First-principles data

Within rev-vdW-DF2, Hf2MoC2N [I4mm] is found to have a theoretical band gap of 0.00 eV.